{"formula": "Cu4Hf3SiGe", "sg": "No. 174", "xc": "LDA", "remark": "doubtful: it includes the strain energy of another functional's geometry", "mixing enthalpy with respect to P-62m Hf3Cu4Si2 and P-62m Hf3Cu4Ge2 [meV per atom]": -0.858}